Calculated properties

Task: estimate the rev-vdW-DF2 result for conversion of one Mo(PF₃)₆(g) with 6 (CH₃)₂NNH₂(g) to Mo(s), releasing 12 HCN(g), 6 PH₃(g) and 18 HF(g) (remark: this method missed its lab check, putting depositions too far uphill).
Answer: electronic reaction energy ΔE_r 29.64 eV, Gibbs reaction energy at 200 °C, all gases at 1 bar each 4.88 eV, Gibbs reaction energy at 300 °C, all gases at 1 bar each 0.44 eV and Gibbs reaction energy at 400 °C, all gases at 1 bar each -4.00 eV

Task: estimate the rev-vdW-DF2 result for the reaction RuOF4(g) + 3 H2(g) → Ru(s) + H2O(g) + 4 HF(g) (remark: this method missed its lab check, putting depositions too far uphill).
Answer: electronic reaction energy ΔE_r -4.72 eV, Gibbs reaction energy at 200 °C, all gases at 1 bar each -5.14 eV, Gibbs reaction energy at 300 °C, all gases at 1 bar each -5.32 eV and Gibbs reaction energy at 400 °C, all gases at 1 bar each -5.49 eV

Q: What does optB88-vdW//rev-vdW-DF2 give for the reaction Ir(acac)3(g) + 3/2 SiH4(g) → Ir(s) + 3/2 SiH3OC(CH3)(CHC(CH3)(O))(g) + 3/2 Hacac(g) (Hacac: acetylacetone (enol), acac: acetylacetonate) (remark: this method missed its lab check, putting depositions too far uphill)?
A: The electronic reaction energy ΔE_r is -1.34 eV, the Gibbs reaction energy at 200 °C, all gases at 1 bar each is -2.04 eV, the Gibbs reaction energy at 300 °C, all gases at 1 bar each is -2.20 eV and the Gibbs reaction energy at 400 °C, all gases at 1 bar each is -2.35 eV.

Q: What does r²SCAN+rVV10//rev-vdW-DF2 give for the reaction NiCp2(g) + 2/3 Si3H8(g) → NiSi2(s) + 2 CpH(g) + 5/3 H2(g) (remark: this method missed its lab check, putting depositions too far uphill)?
A: The electronic reaction energy ΔE_r is -2.10 eV, the Gibbs reaction energy at 200 °C, all gases at 1 bar each is -3.05 eV, the Gibbs reaction energy at 300 °C, all gases at 1 bar each is -3.25 eV and the Gibbs reaction energy at 400 °C, all gases at 1 bar each is -3.45 eV.

Task: estimate the RPBE//rev-vdW-DF2 result for the reaction Rh(EtCp)(chd)(g) + 9/4 (CH3)3CNH2(g) → Rh(s) + 79/8 C2H4(g) + 9/4 HCN(g) (chd: 1,3-cyclohexadiene) (remark: this method missed its lab check, putting depositions too far uphill).
Answer: electronic reaction energy ΔE_r 8.22 eV, Gibbs reaction energy at 200 °C, all gases at 1 bar each 0.17 eV, Gibbs reaction energy at 300 °C, all gases at 1 bar each -1.32 eV and Gibbs reaction energy at 400 °C, all gases at 1 bar each -2.78 eV